Calculated properties

vdW-DF2 gives MnFe2CoNi (#42) a calculated band gap E_g of 0.00 eV.
PET-OMat-S (machine-learned potential) gives Y3Sc2SiTe5 (#12) (-0.8% biaxial strain in the (010) plane) a strain energy per atom of 1.544 meV/atom and an average in-plane stress (tensile positive) of -1.055 GPa.